First-principles data

| Crystal | Symmetry | Functional | Result | experiment |
|---|---|---|---|---|
| V2LuO6 | P-1, no. 2 | r²SCAN+U | lowest optical vibration 80 cm⁻¹ | - |
| strontianite (SrCO3) | Pnma, no. 62 | DFT (r2SCAN) | bulk modulus 65 GPa | bulk modulus 59 GPa (strontianite (aragonite type), single crystal, 298 K, adiabatic, aggregate from single-crystal stiffnesses, Brillouin spectroscopy) |
| Ni2TbSi2 | I4/mmm, no. 139 | DFT (r2SCAN) | density 7.45 g/cm³; energy above competing phases -58 meV/atom; states at Fermi level 0.60 per eV per atom | - |
| Zn3Ni2Zr | P6/mmm, no. 191 | r²SCAN+rVV10 | volume 14 Å³/atom | - |